{"compound": "low-cristobalite SiO2 (101) facet terminated by single silanols at 4.9/nm²", "system": "N atom (in Cl3H2MoN; bonded to 2 H and Mo) of the adsorbed product of the step O-MoCl4* + NH3 → O-MoCl3(NH2)* + HCl (earlier: MoCl5 binds at O-H and loses Cl as HCl), surface coverage 0.61 nm⁻²", "method": "HSE06 ΔSCF on r²SCAN+rVV10 geometries", "remark": "not checked against measurements; the product may have lower forms", "N 1s CLS relative to N coordinated to 3 H in an isolated NH3 molecule [eV]": -1.00}